Calculated properties

phonons alone in r²SCAN, at 300 K run on LaNi4Ga (space group P-6m2) finished: electron λ_mfp (300 K, r2SCAN) = 5.8 nm
phonons alone in r²SCAN, at 300 K run on hafnium silicon selenide (space group #129) finished: electron λ_mfp (300 K, r2SCAN) = 21.8 nm
phonons alone in r²SCAN, at 300 K run on ordered LiSn0.5Ge0.5 (space group #139) finished: electron λ_mfp (300 K, r2SCAN) = 9.4 nm
phonons alone in r²SCAN, at 300 K run on SrAg2 (space group Imma) finished: electron λ_mfp (300 K, r2SCAN) = 19.2 nm
phonons alone in r²SCAN, at 300 K run on NiHg4 (space group Im-3m) finished: electron λ_mfp (300 K, r2SCAN) = 18.2 nm
phonons alone in r²SCAN, at 300 K run on SrZn5 (space group #191) finished: electron λ_mfp (300 K, r2SCAN) = 8.9 nm
phonons alone in r²SCAN, at 300 K run on Mo3P2S2 (space group #160) finished: electron λ_mfp (300 K, r2SCAN) = 8.9 nm
phonons alone in r²SCAN, at 300 K run on HRe3 (space group #182) finished: electron λ_mfp (300 K, r2SCAN) = 5.3 nm
phonons alone in r²SCAN, at 300 K run on Th3Ge2 (space group P4/mbm) finished: electron λ_mfp (300 K, r2SCAN) = 3.7 nm
phonons alone in r²SCAN, at 300 K run on InSn2Y (space group #123) finished: electron λ_mfp (300 K, r2SCAN) = 7.9 nm
phonons alone in r²SCAN, at 300 K run on BaGeMg2Si (space group #107) finished: electron λ_mfp (300 K, r2SCAN) = 11.4 nm
phonons alone in r²SCAN, at 300 K run on BePd2 (space group #139) finished: electron λ_mfp (300 K, r2SCAN) = 28.6 nm
phonons alone in r²SCAN, at 300 K run on TiNi2ZnAl4 (space group I4/mmm) finished: electron λ_mfp (300 K, r2SCAN) = 8.9 nm
phonons alone in r²SCAN, at 300 K run on H4LaSr (space group #123) finished: electron λ_mfp (300 K, r2SCAN) = 6.8 nm
phonons alone in r²SCAN, at 300 K run on OsTaTcZr (space group #216) finished: electron λ_mfp (300 K, r2SCAN) = 50.2 nm
phonons alone in r²SCAN, at 300 K run on Ba2N (space group R-3m) finished: electron λ_mfp (300 K, r2SCAN) = 7.1 nm
phonons alone in r²SCAN, at 300 K run on Be3Ni5Si4 (space group #166) finished: electron λ_mfp (300 K, r2SCAN) = 15.2 nm
phonons alone in r²SCAN, at 300 K run on AlLiPd2 (space group #225) finished: electron λ_mfp (300 K, r2SCAN) = 19.3 nm
phonons alone in r²SCAN, at 300 K run on Ga3LiSr (space group #166) finished: electron λ_mfp (300 K, r2SCAN) = 7.3 nm
phonons alone in r²SCAN, at 300 K run on Ca3Cd3PdPt2 (space group #189) finished: electron λ_mfp (300 K, r2SCAN) = 17.7 nm
phonons alone in r²SCAN, at 300 K run on Al2Ga2Li (space group #139) finished: electron λ_mfp (300 K, r2SCAN) = 18.1 nm
phonons alone in r²SCAN, at 300 K run on Ni3CdInS2 (space group R-3m) finished: electron λ_mfp (300 K, r2SCAN) = 11.6 nm
phonons alone in r²SCAN, at 300 K run on CaGa2 (space group #194) finished: electron λ_mfp (300 K, r2SCAN) = 32.0 nm
phonons alone in r²SCAN, at 300 K run on H2LiPd (space group #123) finished: electron λ_mfp (300 K, r2SCAN) = 24.4 nm